DFT results

With N12, we obtain for a neutral H monovacancy in RbInBiH (R3m) (supercell size: 32 atoms) (remark: doubtful) a net spin moment of the cell of 0.001 μB and a largest spin moment on one atom of 0.000 μB.